Computed values

Calculations on orthorhombic MgSrBaSbP [Cmc2₁] with r²SCAN+rVV10 yield a principal component of the electric field gradient at the barium site of 9.07 ×10²¹ V/m², a Ba quadrupolar asymmetry parameter η_Q of 0.75, a modulus of the barium nuclear quadrupole coupling e²Qq/h of 51.7 MHz, a maximum barium nuclear quadrupole resonance (NQR) frequency of 28.2 MHz, a principal component of the electric field gradient at the strontium site of -3.13 ×10²¹ V/m² and a Sr quadrupolar asymmetry parameter η_Q of 0.90. Calculations on cubic CaFrH₃ [Pm3̄m] with DFT-r2SCAN yield a principal component of the electric field gradient at the francium site of 0.00 ×10²¹ V/m², a principal component of the electric field gradient at the calcium site of 0.00 ×10²¹ V/m², a principal component of the electric field gradient at the hydrogen site of 0.34 ×10²¹ V/m², a H quadrupolar asymmetry parameter η_Q of 0.00, a modulus of the hydrogen nuclear quadrupole coupling e²Qq/h of 0.024 MHz and a maximum hydrogen nuclear quadrupole resonance (NQR) frequency of 0.018 MHz. Calculations on hydrochlorothiazide form I (C₇H₈ClN₃O₄S₂) with r²SCAN+rVV10 yield a principal component of the electric field gradient at the chlorine site of 36.1 ×10²¹ V/m², a Cl quadrupolar asymmetry parameter η_Q of 0.16, a modulus of the chlorine nuclear quadrupole coupling e²Qq/h of 71.4 MHz and a maximum chlorine nuclear quadrupole resonance (NQR) frequency of 35.9 MHz. With DFT-r2SCAN, we obtain for tetragonal InRhSr₂N [P4/mmm] a principal component of the electric field gradient at the indium site of -4.03 ×10²¹ V/m², an In quadrupolar asymmetry parameter η_Q of 0.00, a modulus of the indium nuclear quadrupole coupling e²Qq/h of 75.3 MHz, a maximum indium nuclear quadrupole resonance (NQR) frequency of 12.5 MHz, a principal component of the electric field gradient at the nitrogen site of -3.97 ×10²¹ V/m² and a N quadrupolar asymmetry parameter η_Q of 0.00. Calculations on orthorhombic CoBeSi₂O₆ [Ibam] with r²SCAN+U yield a principal component of the electric field gradient at the beryllium site of -0.06 ×10²¹ V/m², a Be quadrupolar asymmetry parameter η_Q of 0.15, a modulus of the beryllium nuclear quadrupole coupling e²Qq/h of 0.076 MHz, a maximum beryllium nuclear quadrupole resonance (NQR) frequency of 0.038 MHz, a principal component of the electric field gradient at the cobalt site of -8.95 ×10²¹ V/m² and a Co quadrupolar asymmetry parameter η_Q of 0.09. With DFT-r2SCAN, we obtain for monoclinic CuPd₈As₂ [Cm] a principal component of the electric field gradient at the copper site of 1.41 ×10²¹ V/m², a Cu quadrupolar asymmetry parameter η_Q of 0.25, a modulus of the copper nuclear quadrupole coupling e²Qq/h of 7.48 MHz, a maximum copper nuclear quadrupole resonance (NQR) frequency of 3.78 MHz, a principal component of the electric field gradient at the arsenic site of -4.03 ×10²¹ V/m² and an As quadrupolar asymmetry parameter η_Q of 0.90. Calculations on LaNiRhAs2 [P4/nmm] with DFT-r2SCAN yield a principal component of the electric field gradient at the lanthanum site of -2.17 ×10²¹ V/m², a La quadrupolar asymmetry parameter η_Q of 0.28, a modulus of the lanthanum nuclear quadrupole coupling e²Qq/h of 10.8 MHz, a maximum lanthanum nuclear quadrupole resonance (NQR) frequency of 2.30 MHz, a principal component of the electric field gradient at the rhodium site of -3.87 ×10²¹ V/m² and a Rh quadrupolar asymmetry parameter η_Q of 0.35. Calculations on monoclinic Np₂ThCs₃Se₆ [C2/m] with r²SCAN+rVV10 yield a principal component of the electric field gradient at the thorium site of 7.84 ×10²¹ V/m², a Th quadrupolar asymmetry parameter η_Q of 0.04, a modulus of the thorium nuclear quadrupole coupling e²Qq/h of 589 MHz and a maximum thorium nuclear quadrupole resonance (NQR) frequency of 177 MHz. With r²SCAN+rVV10, we obtain for hexagonal AuRb₃O [P6₃/mmc] a principal component of the electric field gradient at the rubidium site of 5.83 ×10²¹ V/m², a Rb quadrupolar asymmetry parameter η_Q of 0.48, a modulus of the rubidium nuclear quadrupole coupling e²Qq/h of 18.8 MHz, a maximum rubidium nuclear quadrupole resonance (NQR) frequency of 9.76 MHz, a principal component of the electric field gradient at the oxygen site of -2.67 ×10²¹ V/m² and an O quadrupolar asymmetry parameter η_Q of 0.00. Calculations on KAgBiCl5 [C2/c] with r²SCAN+rVV10 yield a principal component of the electric field gradient at the potassium site of -1.91 ×10²¹ V/m², a K quadrupolar asymmetry parameter η_Q of 0.54, a modulus of the potassium nuclear quadrupole coupling e²Qq/h of 2.79 MHz, a maximum potassium nuclear quadrupole resonance (NQR) frequency of 1.46 MHz, a principal component of the electric field gradient at the silver site of 4.58 ×10²¹ V/m² and an Ag quadrupolar asymmetry parameter η_Q of 0.60. Calculations on trigonal LuLi₃P₂ [P3̄m1] with DFT-r2SCAN yield a principal component of the electric field gradient at the lutetium site of -2.25 ×10²¹ V/m², a Lu quadrupolar asymmetry parameter η_Q of 0.00, a modulus of the lutetium nuclear quadrupole coupling e²Qq/h of 190 MHz, a maximum lutetium nuclear quadrupole resonance (NQR) frequency of 40.7 MHz, a principal component of the electric field gradient at the phosphorus site of 0.35 ×10²¹ V/m² and a P quadrupolar asymmetry parameter η_Q of 0.00. With r²SCAN+rVV10, we obtain for orthorhombic RhGaO₃ [Cmc2₁] a principal component of the electric field gradient at the gallium site of 12.5 ×10²¹ V/m², a Ga quadrupolar asymmetry parameter η_Q of 0.12, a modulus of the gallium nuclear quadrupole coupling e²Qq/h of 51.6 MHz, a maximum gallium nuclear quadrupole resonance (NQR) frequency of 25.9 MHz, a principal component of the electric field gradient at the rhodium site of -5.47 ×10²¹ V/m² and a Rh quadrupolar asymmetry parameter η_Q of 0.20.